Simulation summary

We ran r2SCAN on Cl diffusion along the coincidence interface of W(001) with TiN(001) (matched at 8:9 surface cells, rotated by 45°, TiN strained by -0.2% and -0.2%) (remark: this method missed its lab check; an idealized interface) and found that its relative energy of substitutional Cl, referenced to the most stable Cl state there is 0.06 eV, its energy of the Cl_W–V_W pair relative to the most stable Cl state there is 0.11 eV and its ΔE of the Cl interstitial or interstitialcy vs. the most stable Cl configuration there is 0.00 eV.

We ran PBEsol on Cl diffusion along the coincidence interface of Cu(111) with N-terminated WC-type TaN(0001) (matched at 4:3 surface cells, rotated by 30°, TaN strained by -0.6% and -0.6%) (remark: the same calculation in r2SCAN missed its lab check; an idealized interface) and found that its relative energy of substitutional Cl, referenced to the most stable Cl state there is 0.00 eV and its energy of the Cl_Cu–V_Cu pair relative to the most stable Cl state there is 0.00 eV.

When lateral Cl diffusion within the coincidence-lattice interface of Rh(111) on N-terminated TiN(111) (matched at 16:13 surface cells, rotated by 13.9°, TiN strained by -0.4% and -0.4%) is calculated with PBEsol (remark: the same calculation in r2SCAN missed its lab check; an idealized interface), the relative energy of substitutional Cl, referenced to the most stable Cl state there is 0.00 eV and the energy of the Cl_Rh–V_Rh pair relative to the most stable Cl state there is 0.31 eV.